{"compound": "tetragonal Bi2AsN", "space_group": "P4/mmm", "system": "in the Y2AsN lattice", "method": "WC", "density of electronic states g(E) within roughly 0.2 eV on either side of the Fermi level [states/eV per atom]": 0.255, "mean magnitude of the group velocity on the Fermi surface [10⁵ m/s]": 6.259}
{"compound": "tetragonal InMoCa2N", "space_group": "P4/mmm", "method": "PBEsol+SOC", "density of electronic states g(E) within roughly 0.2 eV on either side of the Fermi level [states/eV per atom]": 0.839, "maximum local spin moment [Bohr magnetons]": 0.961, "largest magnitude of the atomic orbital moment μL [Bohr magnetons]": 0.016}
{"compound": "tetragonal Cu2AgAu", "space_group": "P4/mmm", "method": "HSE06", "density of electronic states g(E) within roughly 0.2 eV on either side of the Fermi level [states/eV per atom]": 0.222, "mean magnitude of the group velocity on the Fermi surface [10⁵ m/s]": 10.17, "Hill shear modulus [GPa]": 31.50, "Young's modulus (Voigt–Reuss–Hill average) [GPa]": 86.94, "elastic constant C11 [GPa]": 161.4, "elastic constant C12 [GPa]": 86.98}
{"compound": "hexagonal AuCaSb", "space_group": "P63mc", "system": "uniaxial [1-100] strain of -1.2%", "method": "revTPSS", "density of electronic states g(E) within roughly 0.2 eV on either side of the Fermi level [states/eV per atom]": 0.121}